Simulation summary

Task: estimate the HSE06-D3(BJ)//r²SCAN+rVV10 result for the etch step (*O)3SiF + CHF3(g) → (*O)2SiF2 + *OCHF2 (CHF3 breaking the Si-O back bond) on single-silanol-terminated (101) surface of α-cristobalite SiO₂ with a hydroxyl density of 4.9 nm⁻² (cell area 1.63 nm²) (remark: r2SCAN+rVV10 missed its lab check on barriers).
Answer: energy barrier from the adsorbed reactants to the transition state 3.10 eV, TS energy relative to isolated reactants 2.79 eV, backward activation energy Ea,b 2.30 eV and overall energy barrier (largest rise from any state to a later one) 3.10 eV